[PBEsol] Li2BF5 (I41/amd): theoretical widest gap near the Fermi level = 7.686 eV, theoretical gap between filled and empty levels = 7.686 eV